1. ZrSn2SSe5 (P3m1), Al substituting for Sn (site 2 of 2), 1 in 8: PET-OMat-S+D3(BJ) (machine-learned potential) ΔE_sub -0.44 eV
2. Na2HPO4 (P21), Cl substituting for O (site 4 of 4), 1 in 16: SevenNet-l3i5 (machine-learned potential) ΔE_sub 2.99 eV
3. InGaPAs (R3m), Si substituting for P, 1 in 7: r2SCAN meta-GGA ΔE_sub 2.06 eV
4. PdNiSi (No. 8), Cu on the Si site (next to 4 Ni and 5 Pd), on 1 of 9 sublattice sites: GGA-PBEsol ΔE_sub 2.37 eV